Calculated properties

the gas-phase dissociation HfCp(NMe2)2⁺ → Hf(NMe2)2 + Cp⁺ / ωB97M-V//ωB97X-D3(BJ) (remark: not checked against measurements) / 0 K dissociation energy: 7.27 eV
cleavage of free TaH4⁺ into TaH3 and H with the charge retained on the H fragment / ωB97M-V//ωB97X-D3(BJ) (remark: not checked against measurements) / 0 K dissociation energy: 8.60 eV
splitting of the free CS⁺ molecular ion into a singly charged carbon cation and a neutral sulfur atom / ωB97M-V//ωB97X-D3(BJ) (remark: not checked against measurements) / 0 K dissociation energy: 7.19 eV
gas-phase dissociation TiEtCl3⁺ → TiEtCl2⁺ + Cl / ωB97M-V//ωB97X-D3(BJ) (remark: not checked against measurements) / 0 K dissociation energy: 2.48 eV
gas-phase dissociation CF3CH=CHF⁻ → CF3 + CHF=CH⁻, parent molecule: (E)-1,3,3,3-tetrafluoropropene / ωB97M-V//ωB97X-D3(BJ) (remark: not checked against measurements; the ion is at best metastable) / 0 K dissociation energy: 2.90 eV
fragmentation of gas-phase InF(NH2)⁺ to NH2⁺ and neutral InF / ωB97M-V//ωB97X-D3(BJ) (remark: not checked against measurements) / 0 K dissociation energy: 4.19 eV
gas-phase dissociation Hacac⁻ → CH3C(CH)OH + CH3CO⁻, parent molecule: acetylacetone (enol) / ωB97M-V//ωB97X-D3(BJ) (remark: not checked against measurements; more diffuse functions might bind the anion more; the ion is at best metastable; a dipole-bound anion wouldn't show in this basis) / 0 K dissociation energy: 4.16 eV
gas-phase dissociation GaBr3(NHMe2)⁻ → GaBr3⁻ + HNMe2 / ωB97M-V//ωB97X-D3(BJ) (remark: not checked against measurements) / 0 K dissociation energy: 0.42 eV
gas-phase dissociation Ge(dmamp)⁺ → Ge + dmamp⁺ (rearranged), dmamp: 1-dimethylamino-2-methyl-2-propoxo / ωB97M-V//ωB97X-D3(BJ) (remark: not checked against measurements; an atom's spin-orbit lowering may be too small) / 0 K dissociation energy: 3.76 eV
SnF3(OH)⁻(g) → SnF3⁻(g) + OH(g) / ωB97M-V//ωB97X-D3(BJ) (remark: not checked against measurements) / 0 K dissociation energy: 1.56 eV
gas-phase dissociation CF3CF2CHF2⁻ (much stretched) → C2F5⁻ + CHF2, parent molecule: 1,1,1,2,2,3,3-heptafluoropropane / ωB97M-V//ωB97X-D3(BJ) (remark: not checked against measurements; the ion is at best metastable) / 0 K dissociation energy: 1.81 eV
gas-phase dissociation SnMe(OMe)⁻ → Sn(OMe)⁻ + CH3 / ωB97M-V//ωB97X-D3(BJ) (remark: not checked against measurements) / 0 K dissociation energy: 2.26 eV
gas-phase dissociation Zr(SiH3)(OMe)3⁻ → Zr(SiH3)(OMe)2⁻ + OCH3 / ωB97M-V//ωB97X-D3(BJ) (remark: not checked against measurements; a ground state's spin is unsure) / 0 K dissociation energy: 4.57 eV
gas-phase dissociation Hdmpd⁺ → dmpd + H⁺, parent molecule: 2,4-dimethyl-1,3-pentadiene, dmpd: 2,4-dimethylpentadienyl radical / ωB97M-V//ωB97X-D3(BJ) (remark: not checked against measurements) / 0 K dissociation energy: 9.19 eV
RuO2F⁻ formation by gas-phase elimination of atomic F from RuO2F2⁻ / ωB97M-V//ωB97X-D3(BJ) (remark: not checked against measurements) / 0 K dissociation energy: 3.41 eV
gas-phase dissociation AcOEt⁺ → OAc⁺ (rearranged) + C2H5, parent molecule: ethyl acetate / ωB97M-V//ωB97X-D3(BJ) (remark: not checked against measurements) / 0 K dissociation energy: 1.55 eV
gas-phase dissociation SiMe2(NH2)⁺ → SiMe2 + NH2⁺ / ωB97M-V//ωB97X-D3(BJ) (remark: not checked against measurements) / 0 K dissociation energy: 8.89 eV
the gas-phase dissociation AlCl2(NMe3)⁺ → AlCl(NMe3)⁺ + Cl / ωB97M-V//ωB97X-D3(BJ) (remark: not checked against measurements) / 0 K dissociation energy: 4.93 eV
gas-phase dissociation C6H5Cl⁺ → C6H4Cl⁺ (SMILES Clc1[c]cccc1) + H, parent molecule: chlorobenzene / ωB97M-V//ωB97X-D3(BJ) (remark: not checked against measurements) / 0 K dissociation energy: 4.54 eV
gas-phase dissociation Hf(MeCp)Me(OMe)⁻ → HfMe(OMe) + MeCp⁻ / ωB97M-V//ωB97X-D3(BJ) (remark: not checked against measurements; more diffuse functions might bind the anion more) / 0 K dissociation energy: 2.87 eV
the gas-phase dissociation Rh(MeCp)(cod)⁺ → Rh(MeCp)⁺ + cod, cod: 1,5-cyclooctadiene / ωB97M-V//ωB97X-D3(BJ) (remark: not checked against measurements) / 0 K dissociation energy: 3.37 eV
the gas-phase dissociation AlH(NHMe)⁺ → AlH + NHMe⁺ (rearranged) / ωB97M-V//ωB97X-D3(BJ) (remark: not checked against measurements) / 0 K dissociation energy: 1.92 eV
the gas-phase dissociation Ru(dmbd)(CO)⁺ → Ru(dmbd) + CO⁺, dmbd: 2,3-dimethylbutadiene / ωB97M-V//ωB97X-D3(BJ) (remark: not checked against measurements) / 0 K dissociation energy: 9.67 eV
the gas-phase dissociation BMe2I⁻ → BMeI + CH3⁻ / ωB97M-V//ωB97X-D3(BJ) (remark: not checked against measurements; the ion is at best metastable) / 0 K dissociation energy: 4.43 eV
gas-phase dissociation MoCl5(NHMe)⁻ → MoCl4(NHMe)⁻ + Cl / ωB97M-V//ωB97X-D3(BJ) (remark: not checked against measurements; far from the other functionals) / 0 K dissociation energy: 1.73 eV
InCl(OH)⁻ formation by gas-phase elimination of atomic Cl from InCl2(OH)⁻ / ωB97M-V//ωB97X-D3(BJ) (remark: not checked against measurements) / 0 K dissociation energy: 2.88 eV
the gas-phase dissociation Zn(OAc)⁺ → Zn⁺ + OAc / ωB97M-V//ωB97X-D3(BJ) (remark: not checked against measurements) / 0 K dissociation energy: 3.58 eV
gas-phase dissociation RhCp(chd)⁺ → Rh(chd) + Cp⁺, chd: 1,3-cyclohexadiene / ωB97M-V//ωB97X-D3(BJ) (remark: not checked against measurements) / 0 K dissociation energy: 6.10 eV
the gas-phase dissociation c-C4F6⁻ → C4F5 (SMILES F[C]1C(F)=C(F)C1(F)F) + F⁻, parent molecule: hexafluorocyclobutene / ωB97M-V//ωB97X-D3(BJ) (remark: not checked against measurements) / 0 K dissociation energy: 2.28 eV
ZrO(OH)2⁻(g) → ZrO(OH)⁻(g) + OH(g) / ωB97M-V//ωB97X-D3(BJ) (remark: not checked against measurements) / 0 K dissociation energy: 5.10 eV
gas-phase dissociation CuF(dmap)⁻ → Cu(dmap)⁻ + F, dmap: 1-dimethylamino-2-propoxo / ωB97M-V//ωB97X-D3(BJ) (remark: not checked against measurements) / 0 K dissociation energy: 5.93 eV
gas-phase dissociation RuCpMe(CO)2⁻ → RuCp(CO)2 + CH3⁻ / ωB97M-V//ωB97X-D3(BJ) (remark: not checked against measurements) / 0 K dissociation energy: 2.35 eV